DFT results

HSE06 hybrid DFT run on o-HfO₂ in Pca2₁, O vacancy (VO), O site type: 4 × Hf at mean 2.18 Å, spin polarization 1 μB at q = -1 and 0 μB at q = -2 finished: (-/2-) double acceptor level above the valence band = 5.53 eV, (-/2-) double acceptor level below the conduction band = 0.56 eV
r²SCAN with HSE06 band edges run on zinc-blende GeSi, Fe on the Ge site (FeGe) (remark: less sure for a partly filled d or f shell; this method missed its lab check) finished: (0/-) acceptor level above the valence band = 0.58 eV, (0/-) acceptor level below the conduction band = 0.52 eV
r²SCAN+rVV10 run on Janus 2H WSSe monolayer (no substrate) with substitutional S_W (remark: an unsure charge correction; such values missed their lab check) finished: (-/2-) double acceptor level above the valence band = 2.41 eV, (-/2-) double acceptor level below the conduction band = -0.56 eV, ε(-1/-2) vs. vacuum = -3.26 eV
dielectric-dependent range-separated hybrid r²SCAN run on in-layer tungsten interstitial in freestanding single-layer 2H-WS₂ biaxially stretched by 2% (remark: the same atoms are lower as another defect; such values missed their lab check) finished: (+/0) donor level above the valence band = 0.46 eV, (+/0) donor level below the conduction band = 1.96 eV, ε(+1/0) vs. vacuum = -5.86 eV
HSE06 + a hydrogenic model with r²SCAN's band mass run on diamond cubic Si, Ag at an interstitial site (Agᵢ) (remark: a lower state may be missing; less sure for a partly filled d or f shell; this method missed its lab check) finished: (+/0) donor level above the valence band = 1.11 eV, (+/0) donor level below the conduction band = 0.03 eV
r²SCAN+rVV10 with spin–orbit coupling run on substitutional Pt on the Mo site in freestanding 2H-MoSe₂ monolayer (remark: its spin or shape changed in this method; such values missed their lab check) finished: (+/0) donor level above the valence band = 0.10 eV, (+/0) donor level below the conduction band = 1.36 eV, ε(+1/0) vs. vacuum = -5.38 eV, (0/-) acceptor level above the valence band = 1.06 eV, (0/-) acceptor level below the conduction band = 0.40 eV, ε(0/-1) vs. vacuum = -4.42 eV
HSE06 hybrid DFT run on wurtzite GaN in P63mc, Ge on Ga's site next to a vacancy of N, in its lowest form at each charge (remark: the pair may not be bound; its two charges lie on unlike sites or axes; not checked against measurements) finished: (2+/+) double donor level above the valence band = 2.20 eV, dε(+2/+1)/dP, referenced to the VBM = -13 meV/GPa, d[E_C − ε(+2/+1)]/dP = 51 meV/GPa
r²SCAN with HSE06 band edges run on α-Si₃N₄ in P31c, Se on the N site (SeN), Wyckoff position 6c, coordinated by 3 Si at an average distance of 1.73 Å (remark: an unsure finite-size correction; a charge may not be stable; the host's gap may be too narrow; this method missed its lab check) finished: (2-/3-) triple acceptor level above the valence band = 5.02 eV, (2-/3-) triple acceptor level below the conduction band = 1.11 eV
HSE06 hybrid DFT run on 4H-SiC in P6₃mc, Ca on the Si site (CaSi), quasi-cubic Si site, spin moment 1 μB in charge state +1 and 2 μB in charge state 0 (remark: the spin is unsure; may be a broken-symmetry spin state) finished: (+/0) donor level above the valence band = 0.58 eV, (+/0) donor level below the conduction band = 2.56 eV
HSE06 hybrid DFT run on cubic Y₂O₃ in Ia3̄, C at an interstitial site (Cᵢ) (remark: a lower state may be missing; the host's gap may be too narrow; this method missed its lab check) finished: (4+/2+) transition level above the valence band = 2.50 eV, (4+/2+) transition level below the conduction band = 3.16 eV, (2+/+) double donor level above the valence band = 3.23 eV, (2+/+) double donor level below the conduction band = 2.43 eV, (-/2-) double acceptor level above the valence band = 4.73 eV, (-/2-) double acceptor level below the conduction band = 0.92 eV
HSE06 hybrid DFT run on single Ag atom adsorbed on a suspended 2H-WSe₂ monolayer (remark: such values missed their lab check) finished: (+/0) donor level above the valence band = 0.78 eV, (+/0) donor level below the conduction band = 1.30 eV, ε(+1/0) vs. vacuum = -4.70 eV, (0/-) acceptor level above the valence band = 2.16 eV, (0/-) acceptor level below the conduction band = -0.08 eV, ε(0/-1) vs. vacuum = -3.31 eV
r²SCAN with HSE06 band edges + a hydrogenic model with r²SCAN's band mass run on wurtzite InN in P6₃mc, F at an interstitial site (Fᵢ) (remark: an unsure finite-size correction; a lower state may be missing; this method missed its lab check) finished: (0/-) acceptor level above the valence band = 0.05 eV, (0/-) acceptor level below the conduction band = 0.63 eV
r2SCAN meta-GGA run on InGaZnO₄ in P2/m, Sb on the Ga site (SbGa), ordered cation arrangement, net magnetization 0 μB (q = +2), 1 μB (q = +1) (remark: one charge is never the lowest (negative U); this method missed its lab check) finished: (2+/+) double donor level above the valence band = 1.68 eV, (2+/+) double donor level below the conduction band = 0.12 eV
DD-r²SCAN run on beta-Ga₂O₃ in C2/m, Li on the Ga site (LiGa), ground-state structure at each charge state q (remark: not checked against measurements) finished: (0/-) acceptor level above the valence band = 2.13 eV, dε(0/-1)/dP, referenced to the VBM = -7 meV/GPa, d[E_C − ε(0/-1)]/dP = 52 meV/GPa
HSE06 hybrid DFT run on CuAu-ordered GaAlAs2 in P-4m2, Ag on Ga's site, an ordered alloy (remark: less sure for a partly filled d or f shell; a charge may not be stable) finished: (+/0) donor level above the valence band = 0.01 eV, (+/0) donor level below the conduction band = 1.83 eV
DD-RSH-CAM run on rutile SnO₂ in P4₂/mnm, N at an interstitial site (Nᵢ) (remark: a lower state may be missing; the host's gap may be too wide; this method missed its lab check) finished: (3+/2+) triple donor level above the valence band = 1.91 eV, (3+/2+) triple donor level below the conduction band = 2.23 eV
DD-RSH-CAM run on zinc-blende GaP, Cr on the Ga site (CrGa) (remark: less sure for a partly filled d or f shell; this method missed its lab check) finished: (0/-) acceptor level above the valence band = 0.88 eV, (0/-) acceptor level below the conduction band = 1.43 eV [experiment: GaP (F-43m): defect level above the valence band 1.12 eV (for Cr, single acceptor (0/-)), defect level below the conduction band 0.5 eV (for Cr, acceptor, one of two levels)]
r2SCAN meta-GGA run on alpha-Al₂O₃ in R3̄c, Au at an interstitial site (Auᵢ), spin-polarized, total moment 1 μB at charge state 0 and 0 μB at charge state -1 (remark: one charge is never the lowest (negative U); this method missed its lab check) finished: (0/-) acceptor level above the valence band = 4.60 eV, (0/-) acceptor level below the conduction band = 2.55 eV
r²SCAN+rVV10 with spin–orbit coupling run on Mo_ad on free-standing ML h-BN (remark: the electrons may not be bound; such values missed their lab check) finished: (0/-) acceptor level above the valence band = 5.23 eV, ε(0/-1) vs. vacuum = -0.81 eV
G0W0 from r²SCAN + r²SCAN+rVV10 relaxation energies run on In₃AlAs₄ in P4̄3m, Cl at an interstitial site (Clᵢ), alloy with an ordered atomic arrangement (remark: a lower state may be missing; spin-orbit coupling matters here, and is left out; not converged with the cell's size; not checked against measurements) finished: (+/-) transition level above the valence band = 0.89 eV
HSE06 hybrid DFT run on C in Fd3̄m, substitutional Ru (RuC), ground-state structure at each charge state q finished: (0/-) acceptor level above the valence band = 4.93 eV, dε(0/-1)/dP, referenced to the VBM = 4 meV/GPa, d[E_C − ε(0/-1)]/dP = 1 meV/GPa
r²SCAN+rVV10 with spin–orbit coupling run on an adatom of O on free-standing monolayer GeSe (puckered) (remark: the same atoms are lower as another defect; an unsure charge correction; such values missed their lab check) finished: (2+/0) transition level above the valence band = -0.51 eV, (2+/0) transition level below the conduction band = 2.08 eV, ε(+2/0) vs. vacuum = -5.48 eV, (0/2-) transition level above the valence band = 1.13 eV, (0/2-) transition level below the conduction band = 0.43 eV, ε(0/-2) vs. vacuum = -3.83 eV
r2SCAN meta-GGA run on B4 ZnO, Ni on the Zn site (NiZn), ground-state structure at each charge state q (remark: not checked against measurements) finished: (+/0) donor level above the valence band = 0.56 eV, dε(+1/0)/dP, referenced to the VBM = -5 meV/GPa, d[E_C − ε(+1/0)]/dP = 16 meV/GPa [experiment: ZnO (P63mc): defect level below the conduction band 0.036 eV (single crystal, for Ni, donor, Ni 7.0e17 cm-3, Hall effect vs temperature)]
DD-RSH-CAM run on HfZrO₄ in P1̄, F at an interstitial site (Fᵢ), alloy with an ordered atomic arrangement (remark: a lower state may be missing; the guest may have taken a host atom's site; this method missed its lab check) finished: (+/-) transition level above the valence band = 2.66 eV, (+/-) transition level below the conduction band = 3.86 eV
dielectric-dependent range-separated hybrid r²SCAN run on Ti_Hf in free-standing monolayer 1T-HfSe₂ (remark: such values missed their lab check) finished: (2+/0) transition level above the valence band = -0.25 eV, (2+/0) transition level below the conduction band = 2.30 eV, ε(+2/0) vs. vacuum = -6.74 eV, (0/-) acceptor level above the valence band = 1.35 eV, (0/-) acceptor level below the conduction band = 0.71 eV, ε(0/-1) vs. vacuum = -5.14 eV
DD-r²SCAN run on quartz (SiO₂) in P3₂21, Ag at an interstitial site (Agᵢ), ground-state structure at each charge state q (remark: not checked against measurements) finished: (2+/+) double donor level above the valence band = 1.60 eV, dε(+2/+1)/dP, referenced to the VBM = 81 meV/GPa, d[E_C − ε(+2/+1)]/dP = 48 meV/GPa
DD-RSH-CAM run on monoclinic ZrO₂, Mo at an interstitial site (Moᵢ) (remark: a lower state may be missing; less sure for a partly filled d or f shell; an unsure finite-size correction; this method missed its lab check) finished: (6+/5+) transition level above the valence band = 1.07 eV, (6+/5+) transition level below the conduction band = 5.22 eV
r²SCAN with HSE06 band edges + a hydrogenic model with r²SCAN's band mass run on tetragonal BaTiO3 in P4mm, Al on Ba's site (remark: the perfect host is probably unstable at 0 K; the host's gap is unsure; this method missed its lab check) finished: (+/0) donor level above the valence band = 3.31 eV, (+/0) donor level below the conduction band = 0.00 eV
DD-RSH-CAM run on ScAl7N8 in Cm, La on Sc's site, an ordered alloy (remark: less sure for a partly filled d or f shell; the carriers may be the host's own; a charge may not be stable) finished: (2+/+) double donor level above the valence band = 0.74 eV, (2+/+) double donor level below the conduction band = 5.27 eV
r²SCAN+rVV10 with spin–orbit coupling run on N_S + V_S (same atomic plane) in a free-standing 2H-MoS₂ ML (remark: such values missed their lab check) finished: (+/0) donor level above the valence band = -0.13 eV, (+/0) donor level below the conduction band = 1.86 eV, ε(+1/0) vs. vacuum = -6.25 eV, (0/-) acceptor level above the valence band = 0.79 eV, (0/-) acceptor level below the conduction band = 0.94 eV, ε(0/-1) vs. vacuum = -5.33 eV
r²SCAN+rVV10 run on Sn-for-Si substitution in a freestanding monolayer of MoSi₂N₄ (remark: an unsure charge correction; such values missed their lab check) finished: (-/2-) double acceptor level above the valence band = 1.54 eV, (-/2-) double acceptor level below the conduction band = 0.37 eV, ε(-1/-2) vs. vacuum = -3.94 eV
rev-vdW-DF2 run on Si_S in free-standing monolayer 1T-SnS₂ (remark: such values missed their lab check) finished: (-/2-) double acceptor level above the valence band = 2.04 eV, (-/2-) double acceptor level below the conduction band = -0.55 eV, ε(-1/-2) vs. vacuum = -4.91 eV